DFT results

[r2SCAN meta-GGA] Sc8Ni2In in C2/m: magnetic polarization J = 0.15 T, spin polarization at the Fermi level = 49 %